compound	system	theory	remark	thermodynamic transition level ε(+2/0) relative to the valence band maximum of amorphous InGaZnO₄ [eV]
vacant O site near the boundary between non-crystalline SiO₂ and non-crystalline InGaZnO₄ (model 2)	a-SiO₂ side of interface 1, d = 0.4 Å	HSE06	one site in one model; includes a wider rearrangement of the stack; an unsure charge correction; this method missed its lab check	1.63